ScAlN2 (R-3m), N-site Se (Se_N), substitution level 1/14
functional: MACE-MPA-0 (machine-learned potential)
energy of substitution: 3.54 eV

Ga2AlAsSb2 (P3m1), Sb-site Te (Te_Sb) (next to 3 Al and 1 Ga), substitution level 1/8
functional: DFT (PBEsol)
remark: doubtful
energy of substitution: 0.04 eV

Ba2AgSb (Fm-3m), Sb-site Se (Se_Sb), substitution level 1/8
functional: DFT (PBE)
remark: doubtful: it includes the strain energy of another functional's geometry
energy of substitution: -0.79 eV

Y3InN4 (I4/mmm), In-site Sn (Sn_In), substitution level 1/4
functional: DFT (PBEsol)
energy of substitution: 0.40 eV

Na4PBr (R-3m), Br-site Te (Te_Br), substitution level 1/4
functional: rev-vdW-DF2
remark: doubtful: it includes the strain energy of another functional's geometry
energy of substitution: 1.06 eV

double perovskite Sr2ZnMoO6 (I4/m), Mo-site W (W_Mo), substitution level 1/4
functional: optB88-vdW
remark: doubtful: it includes the strain energy of another functional's geometry
energy of substitution: -0.73 eV

Nb4WCN4 (P3m1), C-site P (P_C), substitution level 1/4
functional: r2SCAN+SOC
remark: doubtful: it includes the strain energy of another functional's geometry
energy of substitution: 0.87 eV

TaSn3Se8, Sn-site In (In_Sn) (site 1 of 2) in a sheet, substitution level 1/6
functional: DFT (PBEsol)
energy of substitution: -0.14 eV

SnSi2C3 (P3m1), Ga substituting for Sn, 1 in 4
functional: DFT (PBE)
energy of substitution: -0.92 eV

A15 Ta3Sb, Sb-site Pb (Pb_Sb), substitution level 1/8
functional: PET-OMAD-S (machine-learned potential)
energy of substitution: 1.53 eV

fluorite-type CoSi2, Co-site Au (Au_Co), substitution level 1/8
functional: MACE-MPA-0 (machine-learned potential)
energy of substitution: 2.42 eV

Ba2HfPbO6 (P4/mmm), Pb-site Sb (Sb_Pb), substitution level 1/4
functional: DFT (PBEsol)
remark: doubtful
energy of substitution: -1.77 eV

Ta3CN2 (Cm), Ta-site Bi (Bi_Ta) (6-fold site), substitution level 1/18
functional: r2SCAN+SOC
remark: doubtful: it includes the strain energy of another functional's geometry
energy of substitution: 8.85 eV

B3 AlP, P-site N (N_P), substitution level 1/16
functional: DFT (PBE)
energy of substitution: -0.16 eV

CuPt-ordered GaAlAs2, As-site Se (Se_As) (next to 1 Al and 3 Ga), substitution level 1/14
functional: DFT (PBE)
remark: doubtful
energy of substitution: 0.37 eV

SnSi3Ge4 (P3m1), Ge-site P (P_Ge) (site 3 of 4), substitution level 1/16
functional: AM05
remark: doubtful: it includes the strain energy of another functional's geometry
energy of substitution: 0.44 eV

Cs2PtH6 (Fm-3m), Pt-site Sb (Sb_Pt), substitution level 1/4
functional: r2SCAN meta-GGA
remark: doubtful: it includes the strain energy of another functional's geometry
energy of substitution: 5.04 eV

wollastonite-1A (CaSiO3), Si-site Ga (Ga_Si) (site 2 of 3), substitution level 1/6
functional: MACE-MPA-0 (machine-learned potential)
energy of substitution: 4.89 eV

ZrTiSi4 (Amm2), Si-site Ge (Ge_Si) (site 4 of 4), substitution level 1/20
functional: DFT-LDA
remark: doubtful: it includes the strain energy of another functional's geometry
energy of substitution: 0.24 eV

Al7P2As2Sb3 (Cm), Ge substituting for As (site 1 of 2), 1 in 6
functional: DFT (PBEsol)
energy of substitution: 1.52 eV

Na3WN3 (Cc), Na-site Cd (Cd_Na) (site 4 of 6), substitution level 1/12
functional: optB88-vdW
remark: doubtful: it includes the strain energy of another functional's geometry
energy of substitution: 1.72 eV

ScGa2AlO6 (R3), Ga-site Cd (Cd_Ga) (site 2 of 2), substitution level 1/8
functional: r2SCAN meta-GGA
remark: doubtful: it includes the strain energy of another functional's geometry
energy of substitution: 4.51 eV

Hf3NbC4 (R-3m), C-site S (S_C) (next to 6 Hf), substitution level 1/16
functional: DFT (PBE)
energy of substitution: -0.21 eV

MgZnSnGeO6 (R3), Zn-site Cd (Cd_Zn), substitution level 1/4
functional: optB88-vdW
remark: doubtful: it includes the strain energy of another functional's geometry
energy of substitution: 0.81 eV